DFT results

| Compound | Space group | Theory | Remark | Total magnetic moment per atom [μ_B/atom] |
|---|---|---|---|---|
| Co2CuGe2 | P-6m2 | r²SCAN | - | 0.0 |
| hexagonal Zr6Ti4Al3Sb3 | P-62m | r²SCAN | - | 0.0 |
| tetragonal La2AlSb4 | P-4m2 | r²SCAN+rVV10 | - | 0.0 |
| monoclinic titanium tritelluride | P2_1/m | r²SCAN+rVV10 | - | 0.0 |
| tetragonal yttrium pyrogermanate | - | r²SCAN | - | 0.0 |
| tetragonal Sc3MgIn4 | I4/mmm | r²SCAN | the magnetic order is undecided | 0.1 |
| monoclinic Ba3Sn2S7 | P2_1/c | r²SCAN+rVV10 | - | 0.0 |
| rhombohedral Zn3Al2 | R-3m | r²SCAN | - | 0.0 |